Calculated properties

MnRh5Cu2 in I4/mmm by DFT-PBEsol -> shear sound speed (polycrystalline) 3.260 km s⁻¹, Debye temperature from elastic constants 462.4 K